Computed values

Formula, System, Functional, Remark, Result
near-interface N dangling-bond defect (N bonded to two Si) with additional H in Si₂N₂O/Si(001), 0.4 Å into the amorphous Si2N2O from interface 1, hybrid DFT (HSE06), one site in one model; the defect moves or rebonds away from this site; a lower structure may be missing; not checked against measurements, binding energy (positive if bound) relative to a free H atom (charge 0 before and after) 3.06 eV; binding energy (positive if bound) relative to a free H atom (Fermi level at the CBM of Si) 3.06 eV
gas-phase ion-pair formation e⁻ + La(tBu)Cl2 → LaCl2⁻ + tBu⁺ + e⁻, -, B2GP-PLYP-D3(BJ)//ωB97X-D3(BJ), not checked against measurements, thermochemical threshold energy at 0 K 7.97 eV
NH₃* + Cl* → NH₂* + HCl* on Rh(111) predosed to 4.0 Cl per nm², 1.01 nm² cell, harmonic transition-state theory on RPBE//rev-vdW-DF2, "only an estimate, as no saddle converged", "log10 of the forward rate constant in s⁻¹ (200 °C, per site at unit coverages) -3.1; log10 of the forward rate constant in s⁻¹ (300 °C, per site at unit coverages) -0.4; log10 of the forward rate constant in s⁻¹ (400 °C, per site at unit coverages) 1.6"
H-passivated Si(001)-(2×1), "reaction Ge2H6(g) + H* → GeH3* + GeH4(g) (exchange with a surface group; the molecule's Ge atom gives one of its own H atoms to the leaving group, and takes the surface's) at a surface Ge atom next to Si, 2.36 nm² cell", transition-state theory on HSE06-D3(BJ)//r2SCAN+rVV10, not checked against measurements, "log10 of the rate constant of crossing the barrier in s⁻¹ (from the adsorbed state, 800 °C) 6.1; log10 of the rate constant of crossing the barrier in s⁻¹ (from the adsorbed state, 1000 °C) 7.4"
bare Mo(110), "inhibitor layer of isopropanol (bound by iPrOH → C3H7O* + ½ H2), 1.54 nm² cell", r2SCAN+rVV10, this method missed its lab check on layers' densities and losses, reaction energy per added molecule (from 0 to 0.7 per nm²) -2.12 eV; reaction energy per added molecule (from 0.7 to 1.3 per nm²) -2.11 eV; reaction energy per added molecule (from 1.3 to 2 per nm²) -2.04 eV; reaction energy per added molecule (from 2 to 2.6 per nm²) -1.96 eV; reaction energy per added molecule (from 2.6 to 3.3 per nm²) -1.66 eV
amorphous ZrO2 between TiN(001) electrodes with 5.2 more O per nm², added O atom (bonded to 2 Ti at 1.99 to 2.00 Å and 2 Zr at 2.20 to 2.67 Å; 1.9 Å into the amorphous ZrO2 from the electrode's outer plane) at interstitial O (1.9 Å into the amorphous ZrO2 from the electrode's outer plane) in a stack, LAK ΔSCF on r2SCAN geometries, atoms' shifts narrowly missed their lab check; one small model of the interface; includes a wider rearrangement of the stack; the shift's zero is unsure by a few tenths of an eV, core-level O 1s binding-energy shift (relative to the mean line 3 to 5.5 Å from the metal in the amorphous ZrO2 without the defect) -0.38 eV
the reaction AlHCl2* → AlCl2* + H* on Al/Sc-terminated Al3Sc(111), -, harmonic transition-state theory on rev-vdW-DF2, this method missed its lab check on barriers, "log10 of the forward rate constant in s⁻¹ (200 °C) 12.6; log10 of the forward rate constant in s⁻¹ (300 °C) 12.6; log10 of the forward rate constant in s⁻¹ (400 °C) 12.7; log10 of the backward rate constant in s⁻¹ (300 °C, per site at unit coverages) 9.3; log10 of the reaction probability per collision from the gas (300 °C) 0.0"
Ti on Hf's site in a stack of orthorhombic Hf0.5Zr0.5O2 between TiN(111) electrodes with 5.6 more O per nm², "7.7 Å from the electrode's outer plane at interface 1, in the orthorhombic Hf0.5Zr0.5O2, at a site bonded to 7 O, 6.3×10¹³ per cm²", LAK, "one site in one model; a level is partly filled, so the charge isn't a whole one", number of Bader electrons that the electrode gains from the defect -0.38; Bader charge of the Ti atom 2.07 e
a-TiO₂ slab with 4.1 surface OH per nm², "tricarbonyl(trimethylenemethane)ruthenium adsorbed on a full inhibitor layer of acetylacetone (enol) (bound by Hacac + OH* → C5H7O2* + H2O; 2.0 per nm²), 1.46 nm² cell", transition-state theory on optB88-vdW//r2SCAN+rVV10, not checked against measurements; one patch of a glass that a learned potential made; with estimated vibrations, Arrhenius activation energy of molecular desorption (250 °C) 0.92 eV; log10 of the rate constant of molecular desorption in s⁻¹ (150 °C) 6.6; log10 of the rate constant of molecular desorption in s⁻¹ (250 °C) 8.7; log10 of the rate constant of molecular desorption in s⁻¹ (350 °C) 10.1
bare W(110), "N atom (in C8H23N4Zr; bonded to 2 C and Zr) of reacted Zr(NMe2)4 (split into C8H23N4Zr (on W) and H (on W)), coverage 0.88 per nm²", PBEsol ΔSCF on r2SCAN+rVV10 geometries, "its lab check passed, but had no case like this; other products may be lower; the hole is probably overscreened in this small cell; a charge-transfer final state, so the main line may lie higher", "core-level N 1s binding energy (from the Fermi level, calibrated to one measured line) 398.42 eV"
reaction Al(N(CH3)2)(acac)* → Al(acac)* + N(CH3)2* on Al-terminated RuAl(100), acac: acetylacetonate, rev-vdW-DF2, this method missed its lab check, activation barrier from the adsorbed reactant 1.23 eV
isolated Ne⁰–K⁰ atom pair, "lowest electronic state found, relative to the separate atoms", scalar-relativistic MP2, not checked against measurements, interaction energy (0.125 Å apart) 9674.3 eV; interaction energy (0.15 Å apart) 7108.7 eV; interaction energy (0.2 Å apart) 4149.5 eV; interaction energy (0.25 Å apart) 2603.8 eV; interaction energy (0.3 Å apart) 1741.3 eV; interaction energy (0.35 Å apart) 1232.4 eV